Within r²SCAN, Hg₇K₂ (P3̄m1, no. 164) is found to have an E_f of -0.25 eV per atom.
potassium tetraperoxotantalate (K₃Ta(O₂)₄) (I4̄2m, no. 121) was studied in r²SCAN, where its E_f equals -1.57 eV per atom.
CeEuTe₄ (P4mm, no. 99) was studied in r²SCAN+rVV10, where its E_f equals -1.45 eV per atom.
KO₁₂PS₂Sb₂ (P1̄, no. 2) was studied in r²SCAN, where its E_f equals -1.76 eV per atom.
Ca₂NpO₆Rb₃ (C2/m, no. 12) was studied in r²SCAN, where its E_f equals -2.68 eV per atom.
Within r²SCAN, BiHf₂InNi₂ (I4̄2d, no. 122) is found to have an E_f of -0.47 eV per atom.
AgS₃ScSn (Pnma, no. 62) was studied in r²SCAN, where its E_f equals -1.05 eV per atom.
BCuLaN (P4/nmm, no. 129) was studied in r²SCAN, where its E_f equals -0.88 eV per atom.